Ca₄Sb₃ (space group I4̄3d, #220)
functional: r2SCAN
atomic volume: 30 Å3/atom